First-principles data

r2SCAN meta-GGA predicts that the Ca vacancy on Ca-terminated CrB-type CaSi(010) (ideal cut, lowest-energy termination) (remark: not checked against measurements; uses lower magnetic states in which it wasn't relaxed) has an E_f,eff (300 °C, stoichiometric bulk reference) of 0.87 eV.

scalar-relativistic Hartree-Fock predicts that a single gas-phase pair of neutral K and Pt atoms (lowest electronic state found, head-on collision, by centre-of-mass energy) (remark: not checked against measurements; lacks spin-orbit coupling, which matters here) has a minimum approach distance at an energy of 3 eV of 1.920 angstrom, a minimum approach distance at an energy of 10 eV of 1.622 angstrom, a minimum approach distance at an energy of 30 eV of 1.369 angstrom and a minimum approach distance at an energy of 100 eV of 1.091 angstrom.

ωB97M-V/SMD//B3LYP-D4 with no outer waters gives [Fe(H2O)6]^3+ + C3H4N2 <=> [Fe(C3H4N2)(H2O)5]^3+ + H2O (aqueous) (ligand, in any protonation state: imidazole) (remark: this method missed its lab check; the method's mean absolute error on like measurements is 8.1 log units) a log K for binding at 25 °C of 5.6 and a standard Gibbs free energy change for the reaction at 25 °C of -32.2 kJ mol⁻¹.

GGA-PBEsol gives polar orthorhombic Hf0.5Zr0.5O2 (space group Pca2_1) with 6.25% of the cations replaced by La and 6.25% by P (stress-free, one quasi-random Hf14Zr14La2P2O64 cell, single domain, axis 1 the long one and 3 along the polarization as counted from fluorite) (remark: not checked against measurements; the polar phase is strongly distorted; a more distorted form of the stress-free polar phase is lower) an elastic constant C44 of 62 GPa, an elastic constant C55 of 17 GPa and an elastic constant C66 of 57 GPa.

r2SCAN on r2SCAN+rVV10 geometries predicts that a Si atom (in C5H13O2Si; bonded to 2 O and C, and to 2 Mo of the surface) of reacted Si(nPr)(OMe)3 (split into C5H13O2Si (on Mo) and CH3O (on Mo)) on bare Mo(110) (coverage 0.65 per nm²) (remark: other products may be lower) has a Bader effective charge of silicon in the ground state of 1.86 e, a Bader charge of Si with the core hole (hole charge included) of 1.42 e and a ΔN_Bader of the adsorbate (core-hole state minus ground state, overestimates charge transfer) of 0.92.

DD-r2SCAN predicts that a Cr substitutional on Si (Cr_Si) in α-quartz SiO2 (net spin 2 μB at charge 0 and 3 μB at charge -1) (remark: such barriers missed their lab check, and real ones can be far lower) has a Marcus barrier height for electron trapping at the defect with charge 0 of 1.32 eV and a ΔEb for h⁺ capture (Marcus), initial charge state -1 of 2.07 eV.

B2GP-PLYP-D3(BJ)//ωB97X-D3(BJ) gives the gas-phase dissociative ionization e⁻ + Rh(acac)2 → Rh(acac)⁺ + acac + 2 e⁻ (acac: acetylacetonato) (remark: not checked against measurements) a reaction threshold energy from thermochemistry at 0 K of 11.07 eV.

PBE0-D3(BJ)/SMD//B3LYP-D4 gives the aqueous oxidation of the Si-Sb bond of SiH2(OH)-SbH2 (a cluster model of antimony-doped silicon) by peracetic acid (3 further explicit waters, etchant at 1 mol/L, multistep oxidation) (remark: this method missed its lab check; in ωB97M-V/SMD it lies below a neighboring minimum, so is no barrier from that side) a relative Gibbs energy of TS2 (hydrogen transfer, 25 °C, separated reactants as zero) of -226.6 kJ mol⁻¹.

harmonic transition-state theory on optB88-vdW//rev-vdW-DF2 predicts that the reaction AlH2(Me-amd)* → AlH(Me-amd)* + H* on Al-terminated RuAl(100) (Me-amd: N,N'-dimethylacetamidinate) (remark: the same calculation in rev-vdW-DF2 missed its lab check on barriers) has a log10 of the forward rate coefficient in s⁻¹ at 200 °C of 2.0, a log10 of the forward rate coefficient in s⁻¹ at 300 °C of 4.0, a log10 of the forward rate coefficient in s⁻¹ at 400 °C of 5.4, a log10 of the backward rate constant in site⁻¹ s⁻¹ at 300 °C and unit coverages of 8.4 and a log10 of the reaction probability per gas-surface collision at 300 °C of 0.0.

GGA-PBEsol gives Be on Pt's site in Pt in Fm-3m (remark: this method missed its lab check) a one third of the trace of the isotropic elastic dipole tensor, Tr(P)/3 (positive if the defect expands the lattice) of -8.8 eV.

LDA on rescaled PBEsol geometries gives the (9 9 -2) face of cubic W in Im-3m, No. 229 (unreconstructed, vicinal to (110)) (remark: not checked against measurements) a specific surface energy of 3.9 J/m².

LAK on r2SCAN geometries predicts that an H atom (neighbours Zn at 1.66 Å (which has 4 O), Ga at 1.70 Å (4 O); nearest O at 2.38 and 2.48 Å) at interstitial H (charge -1; as H on metal; nearest metals Zn at 1.7 Å, Ga at 1.7 Å, Zn at 2.8 Å, Zn at 2.9 Å and Ga at 3.1 Å) in amorphous In-Ga-Zn-O (In:Ga:Zn = 5:1:3) (remark: such values missed their lab check, which had only other elements; a learned potential made the glass; usually not the lowest form at this charge; includes a lasting rearrangement of the glass) has a ²H NMR quadrupolar coupling parameter C_Q of 0.074 MHz and an asymmetry ηQ of the quadrupole coupling tensor of 0.33.